Computed values

AgCd2InS4 (#8) / r2SCAN+rVV10 / density 4.85 g cm⁻³ / ΔE vs. competing phases 27 meV/atom / cohesive energy per atom 3.24 eV/atom
GeSi3 (#115) / DFT (r2SCAN) / cell volume per atom 20.7 A^3/atom
Zr3Ni4Si4 (#71) / DFT (r2SCAN) / cell volume per atom 14.2 A^3/atom
BaAgP (#194) / DFT (r2SCAN) / magnetic moment 0.00 μ_B/atom
Ga2IrO6 (#58) / DFT (r2SCAN) / density 7.36 g cm⁻³ / ΔE vs. competing phases 118 meV/atom / cohesive energy per atom 4.68 eV/atom / N(EF) 0.37 per eV per atom
Sb3Te2S (P-3m1) / rev-vdW-DF2 / ΔEf -0.15 eV/atom
LiSnSe2 (Cm), (010) surface / r2SCAN+rVV10 / γ_surf 0.48 J/m^2
YPS (Y2Si2O7) (#11) / hybrid DFT (HSE06) / magnetic moment 0.00 μ_B/atom
Cs2LiAlF6 (P-3m1) / DFT (r2SCAN) / magnetic moment 0.00 μ_B/atom
YCo6Ga6 (#71) / r2SCAN+DMFT at 600 K with a fixed double counting, paramagnetic / DMFT spectral gap in the paramagnetic state 0.0 eV / maximum root-mean-square z component of the instantaneous local moment in DMFT 1.50 μ_B / largest PM-state long-lived site magnetic moment along one axis calculated with DMFT 0.53 μ_B
Ag2Ga2Te3Se (#5) / HSE06+D3 / calculated band gap 1.38 eV
CaGeTe2 (#166) / r2SCAN+rVV10 / ΔEf -0.90 eV/atom